Simulation summary

hybrid DFT (HSE06) run on CuZnGa2 in Cmcm, #63, -3% biaxial strain in the (010) plane, other dimensions held finished: near-Fermi-level density of states (DOS, window half-width ≈ 0.2 eV) = 0.234 states/eV per atom, strain energy = 16.94 meV/atom, average in-plane normal stress (+ tensile, − compressive) = -5.809 GPa
hybrid DFT (HSE06) run on RhBiSe in P213, +3% biaxial strain in the (111) plane finished: mean atomic volume = 22 Å³/atom
DFT (r2SCAN) run on Pb2FeMoO6 in I4/m, #87 finished: net magnetization = 0.4 Bohr magnetons per atom
optPBE-vdW run on CoPt4Ni3 in I4/mmm, #139, at 4.5 GPa finished: near-Fermi-level density of states (DOS, window half-width ≈ 0.2 eV) = 1.407 states/eV per atom, near-EF spin polarization = -52.94 %, maximum site-projected spin moment = 1.828 μB